Simulation summary

orthorhombic Cs₂CrO₄ (space group Pnma) by HSE06 with independent particles -> Vd (HSE06 bands) 24.4, HSE06 high-frequency dielectric constant in the independent-particle approximation 3.29, linear absorption coefficient at a wavelength of 193 nm from HSE06 hybrid-functional bands 43.85 per μm
NaMnF4 (space group P21/c) by HSE06 with independent particles -> Vd (HSE06 bands) 34.4, HSE06 high-frequency dielectric constant in the independent-particle approximation 2.16, linear absorption coefficient at a wavelength of 193 nm from HSE06 hybrid-functional bands 1.01 per μm
tetragonal Sr₃Al₂O₆ (space group I4/mmm) by HSE06 with independent particles -> Vd (HSE06 bands) 48.0, HSE06 high-frequency dielectric constant in the independent-particle approximation 3.18, linear absorption coefficient at a wavelength of 193 nm from HSE06 hybrid-functional bands 12.71 per μm
tetragonal Ba₂MgGe₂O₇ (space group P4̄2₁m) by HSE06 with independent particles -> Vd (HSE06 bands) 51.6, HSE06 high-frequency dielectric constant in the independent-particle approximation 2.85